Calculated properties

- tritin tetroxide in P2₁/c, +1.5% [001] uniaxial strain, lateral dimensions fixed: AK13 mean electron effective mass 0.66 electron masses
- LiZrCoSi in F-43m, on the lattice of LiZrIrSi: r²SCAN (remark: doubtful) mean electron effective mass 2.34 electron masses
- lithium aluminum selenide in I4̄2d: SCAN mean electron effective mass 0.40 electron masses
- As₃N₅ in C2/c: GGA-PBEsol mean electron effective mass 0.34 electron masses
- chalcopyrite-type CuPN₂, under biaxial strain of +0.8% in the (100) plane: r²SCAN mean electron effective mass 0.41 electron masses
- NbSCl2 in C2: rev-vdW-DF2 (remark: doubtful) mean electron effective mass 1.50 electron masses
- SbInO₃ in Pnma: GGA-PBEsol mean electron effective mass 0.62 electron masses
- SrLiBi in P-6m2: r²SCAN mean electron effective mass 0.58 electron masses
- Sn2N2BrI in Pmm2: r²SCAN+D3(BJ) mean electron effective mass 0.19 electron masses
- MoLiNaO₄ in I4̄: r²SCAN mean electron effective mass 2.95 electron masses
- CaSnO3 in P4/mbm: GGA-PBEsol mean electron effective mass 0.28 electron masses
- VHfO₄ in C2/m, (001) in-plane biaxial strain of +2.4%, no out-of-plane cell relaxation: GGA-PBEsol (remark: doubtful) mean electron effective mass 2.59 electron masses